Within r²SCAN, TiPt3Zn2 (P-3m1) is found to have an interband ε2 (3 eV) of 14 and an interband ε2 (5 eV) of 8.5.
ScPSe (P4/nmm, no. 129) was studied in r²SCAN, where its interband ε2 (3 eV) equals 13 and its interband ε2 (5 eV) equals 11.